Simulation summary

Na1 Nd1 Se2 [R$\bar{3}$m]; r2SCAN+rVV10; bulk modulus: 41 GPa
As12 Sb10 Sn1 Tc1 Te36 [Pm]; r2SCAN+rVV10; crystal density: 6.19 g/cm3; energy relative to competing phases: 35 meV/atom; cohesive energy: 2.80 eV/atom; total density of states (TDOS) at E$_F$: 0.09 per eV per atom
Cu16 O32 Ti1 Y7 [P1]; r2SCAN+U; V/N: 10.7 Å3/atom
Cu1 P3 Si2 [Cc]; r2SCAN meta-GGA; V/N: 17.8 Å3/atom
(101)-oriented B1 Cr2 O6 V1 surface [Pnma]; r2SCAN meta-GGA; surface energy: 1.72 J/m²
Zr2Ru3OsSi2 [Pn-3m]; r2SCAN meta-GGA; ε$_∞$ (r2SCAN): 26.09
Co1 Ni3 Te8 [R$\bar{3}$m]; r2SCAN meta-GGA; V/N: 25.0 Å3/atom
(0001)-oriented Bi2 Sb2 Te7 surface [R$\bar{3}$m]; r2SCAN+D4; work function φ: 5.32 eV
Ag1 In3 P2 Te2 [P$\bar{4}$m2]; r2SCAN+rVV10; ΔE$_f$: -0.31 eV/atom
HgS [Pm-3n]; r2SCAN meta-GGA; ΔE$_f$: -0.12 eV/atom; vs measured: HgS (α (cinnabar), P3121): formation enthalpy -58.2 kJ/mol (298 K)
HfZn [R-3m]; r2SCAN meta-GGA; largest site-resolved magnetic moment: 0.61 μ_B; magnetic polarization J: 0.05 T; absolute spin polarisation at the Fermi level: 3 %; energy of the lowest non-ferromagnetic order relative to the ferromagnetic state: 35 meV per magnetic atom
Hf2Hg [P63/mmc]; r2SCAN meta-GGA; ΔE$_f$: -0.04 eV/atom